First-principles data

Compound & Symmetry & System & Functional & Remark & Result \\
\hline
ordered Rb₀.₅Li₀.₅Br(130) surface & Cmcm & top layer Li, then Rb & r²SCAN+rVV10 & - & theoretical band gap at the surface 4.97 eV \\
α-quartz silica & - & (F_O–C_O) defect complex & HSE & C_O–F_O(-1) has rearranged away from the named sites; shallow levels aren't counted & most negative stable charge state -1 e \\
Cu₂GaF₆(101) surface & Pnnm & top layer F, then CuF & r²SCAN & - & m_loc of the uppermost Cu sites 0.42 μ_B \\
Bi₃TaO₇(110) surface & C222₁ & top layer a half layer of O, then Bi, Bi, a half layer of O and O & r²SCAN & - & displacement of surface oxygen atoms away from the middle of the slab -0.30 Å \\
NiSbTe(011) surface & Pmn2₁ & top layer a half layer of Te, then Sb & r²SCAN & - & vacuum work function 4.78 eV \\
Rb₃Tl₂I₅ & C2/m & Iᵢ & r²SCAN+rVV10 with HSE06 band edges & - & ZPL of the conduction-band-to-defect transition (initial charge state 0) 1.90 eV; lattice reorganization energy λ (e⁻ capture, initial q = 0) 0.88 eV; average phonon energy ⟨ħω⟩ for electron trapping at a defect of charge 0 12 meV; classical NMP barrier (e⁻ capture, initial charge state 0) 0.30 eV; emission maximum assuming radiative electron capture by a center of charge 0 1.03 eV; emission FWHM at room temperature for electron capture in charge state 0 0.51 eV \\
In₃CrF₆(011̄2) surface & R3̄ & top layer In, then F, from the bulk band edges & HSE & - & conduction band minimum below the vacuum level 2.84 eV \\
K2Ga3 & I4/mmm & neutral Ga vacancy, site 4e at 0 0 0.14, Ga-rich & r²SCAN & - & defect formation energy without geometry optimisation 1.68 eV \\